| Compound | Space group | Method | Remark | Highest phonon wavenumber at q = 0 (without LO–TO splitting) [cm⁻¹] |
|---|---|---|---|---|
| CuGe₂Mg₃Sc₃ | P-62m | PET-OMAD-S (machine-learned potential) | without LO-TO splitting | 332 |
| Br₆CsSbSn | P312 | r2SCAN | without LO-TO splitting | 169 |
| Ni₈V | I4/mmm | MEAM (force field) | without LO-TO splitting | 407 |
| WMoSi2 | P4mm | PET-OMat-S (machine-learned potential) | without LO-TO splitting | 379 |